Task: estimate the DD-PBE0 on HSE06 geometries result for the Al-O pair (Al<sub>Zn</sub>–O<sub>i</sub>) in monoclinic InGaZnO<sub>4</sub> (indium gallium zinc oxide) (P2/m) (Ga and Zn ordered in rows, charge 0, spin 1/2, about C1 symmetry, nucleus: Zn with 5 O at 2.00 to 2.22 Å, 2.38 Å from the atom with the most spin) (remark: this charge is never the stable one; the isotropic part lacks core polarization).
Answer: isotropic hyperfine coupling constant of ⁶⁷Zn -7.83 MHz and ⁶⁷Zn anisotropic hyperfine constant b (A∥ = a + 2b) 1.51 MHz

Q: What does optB88-vdW//rev-vdW-DF2 give for the bond-breaking step that turns adsorbed Al(CH<sub>3</sub>)<sub>2</sub>ClI into adsorbed Al(CH<sub>3</sub>)<sub>2</sub>I plus chlorine adatom on Al/Sc-terminated Al<sub>3</sub>Sc(111) (remark: this method puts whole depositions too far uphill)?
A: The ΔE<sub>r</sub> (each adsorbed species calculated separately) is -0.17 eV.

Task: estimate the PBE0-D3(BJ)//ωB97X-D3(BJ) result for the reactant complex of the gas-phase reaction Si(CH3)3(N(CH3)2) + Si(O)(OSiH3)2 → Si(CH3)3(OSi(OSiH3)2(N(CH3)2)) (singlet; second reactant: a molecular model of a silanone, which is an Si=O; surface modeled: silica) (remark: not checked against measurements).
Answer: H<sub>rel</sub> (298 K, separated reactants as zero) -175.5 kJ mol⁻¹

Q: What does r²SCAN give for the vacancy-H pair (V<sub>P</sub>–H<sub>i</sub>) in cubic indium monophosphide (F-43m) (in the q = 0 charge state) (remark: such values missed their lab check, which had only other elements; one k-point can split like atoms by about 0.3 eV)?
A: The In 3d binding-energy shift from the defect-free crystal in the initial-state approximation (average of 2 atoms 4.4 Å from the defect center) is -0.02 eV, the initial-state P 2p core-level shift ΔE<sub>B</sub> with respect to the perfect crystal for the atom at 4.7 Å from the defect centre is -0.13 eV and the In 3d binding-energy shift from the defect-free crystal in the initial-state approximation (average of 2 atoms 5.6 Å from the defect center) is -0.15 eV.